r2SCAN run on Pd2AgCuIn in R3m, neutral point defect Ag(In), supercell of 35 atoms finished: mean radial displacement of the defect's first coordination shell (positive outward) = 0.004 Å, largest displacement magnitude among host-lattice atoms = 0.166 Å
r2SCAN run on MgY2HfO6 in R3, neutral Mg-on-Hf antisite, 40-atom cell finished: mean radial displacement of the defect's first coordination shell (positive outward) = -0.002 Å, largest displacement magnitude among host-lattice atoms = 0.149 Å
r2SCAN run on SrMg11Ni in C2/m, neutral point defect Va(Ni), supercell of 52 atoms finished: mean radial displacement of the defect's first coordination shell (positive outward) = 0.099 Å, largest displacement magnitude among host-lattice atoms = 0.193 Å
r2SCAN run on La2Y3ScTe6 in P-1, neutral point defect Sc(Y) (site 1 of 2), supercell of 36 atoms finished: mean radial displacement of the defect's first coordination shell (positive outward) = -0.074 Å, largest displacement magnitude among host-lattice atoms = 0.105 Å
r2SCAN run on NbCo4Ni in F-43m, neutral point defect Ni(Co), supercell of 24 atoms finished: mean radial displacement of the defect's first coordination shell (positive outward) = 0.007 Å, largest displacement magnitude among host-lattice atoms = 0.059 Å
r2SCAN run on SrB2NbO6 in R-3, neutral point defect Va(O), supercell of 30 atoms finished: mean radial displacement of the defect's first coordination shell (positive outward) = -0.412 Å, largest displacement magnitude among host-lattice atoms = 0.504 Å
r2SCAN run on MgZr3 in P4/mmm, neutral point defect Va(Zr) (next to 12 Zr), supercell of 36 atoms finished: mean radial displacement of the defect's first coordination shell (positive outward) = -0.034 Å, largest displacement magnitude among host-lattice atoms = 0.059 Å
r2SCAN run on CaRuIrSi2 in I-4m2, neutral point defect Va(Ca), supercell of 25 atoms finished: mean radial displacement of the defect's first coordination shell (positive outward) = -0.004 Å, largest displacement magnitude among host-lattice atoms = 0.017 Å
r2SCAN run on Al7NAs6 in R3, neutral point defect Va(Al) (site 3 of 3), supercell of 42 atoms finished: mean radial displacement of the defect's first coordination shell (positive outward) = -0.174 Å, largest displacement magnitude among host-lattice atoms = 0.276 Å
r2SCAN run on Cs2Li4AsSb in Pmm2, neutral point defect Va(Sb), supercell of 32 atoms finished: mean radial displacement of the defect's first coordination shell (positive outward) = -0.011 Å, largest displacement magnitude among host-lattice atoms = 0.220 Å
r2SCAN run on MgInF5 in C2/c, neutral point defect Va(F) (site 1 of 3), supercell of 28 atoms finished: mean radial displacement of the defect's first coordination shell (positive outward) = 0.031 Å, largest displacement magnitude among host-lattice atoms = 0.280 Å
r2SCAN run on NbRh2Zn in I4/mmm, neutral Rh-on-Nb antisite, 32-atom cell finished: mean radial displacement of the defect's first coordination shell (positive outward) = -0.028 Å, largest displacement magnitude among host-lattice atoms = 0.100 Å
r2SCAN run on Ba3SSe2 in P-3m1, neutral point defect S(Se), supercell of 24 atoms finished: mean radial displacement of the defect's first coordination shell (positive outward) = -0.044 Å, largest displacement magnitude among host-lattice atoms = 0.044 Å
r2SCAN run on SrCaZn2As3 in P-1, neutral As vacancy (7-fold site), 28-atom cell finished: mean radial displacement of the defect's first coordination shell (positive outward) = -0.053 Å, largest displacement magnitude among host-lattice atoms = 0.358 Å
r2SCAN run on La2IrAu3Al4 in P-4m2, neutral point defect Ir(Al) (site 1 of 3), supercell of 30 atoms finished: mean radial displacement of the defect's first coordination shell (positive outward) = 0.120 Å, largest displacement magnitude among host-lattice atoms = 0.140 Å
r2SCAN run on NbPd5Al in P4/mmm, neutral point defect Va(Al), supercell of 28 atoms finished: mean radial displacement of the defect's first coordination shell (positive outward) = -0.034 Å, largest displacement magnitude among host-lattice atoms = 0.039 Å
r2SCAN run on Pd9Au2Zn in P4/mmm, neutral point defect Pd(Au), supercell of 24 atoms finished: mean radial displacement of the defect's first coordination shell (positive outward) = -0.013 Å, largest displacement magnitude among host-lattice atoms = 0.021 Å
r2SCAN run on BaRh2B2 in I4/mmm, neutral point defect Va(B), supercell of 25 atoms finished: mean radial displacement of the defect's first coordination shell (positive outward) = 0.031 Å, largest displacement magnitude among host-lattice atoms = 0.060 Å
r2SCAN run on NbRhSi in Pnma, neutral Rh vacancy, 24-atom cell finished: mean radial displacement of the defect's first coordination shell (positive outward) = -0.103 Å, largest displacement magnitude among host-lattice atoms = 0.132 Å
r²SCAN+D3(BJ) run on WSSe in Pnnm, neutral point defect Se(W), supercell of 24 atoms finished: mean radial displacement of the defect's first coordination shell (positive outward) = 0.081 Å, largest displacement magnitude among host-lattice atoms = 0.165 Å
r2SCAN run on W3Ru3Pt2 in Pmmm, neutral point defect Va(Pt), supercell of 32 atoms finished: mean radial displacement of the defect's first coordination shell (positive outward) = -0.051 Å, largest displacement magnitude among host-lattice atoms = 0.084 Å
r2SCAN run on CeO in Fm-3m, neutral point defect Va(O), supercell of 32 atoms finished: mean radial displacement of the defect's first coordination shell (positive outward) = 0.025 Å, largest displacement magnitude among host-lattice atoms = 0.025 Å
PBEsol run on In5Al3As8 in Pm, neutral point defect Va(Al) (site 3 of 3), supercell of 32 atoms finished: mean radial displacement of the defect's first coordination shell (positive outward) = -0.228 Å, largest displacement magnitude among host-lattice atoms = 0.381 Å
r2SCAN run on CaLa2Zn3 in P4/mmm, neutral Ca vacancy, 24-atom cell finished: mean radial displacement of the defect's first coordination shell (positive outward) = 0.045 Å, largest displacement magnitude among host-lattice atoms = 0.133 Å